## tetragonal PrZnSbO(102) slab [P4/nmm, tetragonal], terminated by ZnO over Sb
DFT-r2SCAN results
remark: 4f levels left out
filled surface states above valence top: 0.31 eV
tensile surface stress averaged over directions: 0.9 N/m

## orthorhombic Er2Cu2O5(100) slab [Pna21, orthorhombic], terminated by a half-occupied layer of O over Cu, Er, a half-occupied layer of O, O, 2 O, Er, Cu, Cu, Er, 2 O, O, 2 O, Er, Cu, Cu, Er, 2 O, O, 2 O, Er, Cu, Cu, Er, 2 O and O, from the bulk band edges
DFT-HSE06 results
remark: 4f levels left out
electron affinity: 3.09 eV

## Ag2SnTeSe2 [Cmc21], Te vacancy
r2SCAN+rVV10 with HSE06 band edges results
remark: further charges may be stable
unpaired electrons (charge 0): 0.00
unpaired electrons (charge -1): 1
unpaired electrons (charge -2): 0.00

## Ti1.167Nb3.833Te4 [I4/m, tetragonal], randomly substituted solid solution
DFT-r2SCAN results
mixing energy: -10.4 meV/atom
interaction parameter: -0.105 eV per shared site
density: 7.45 g/cm³
volume above Vegard's law: -3.7 %